DFT results

AuCu2PS4 (I-42m)
functional: r2SCAN
theoretical minimum vertical band gap in the presence of SOC: 1.08 eV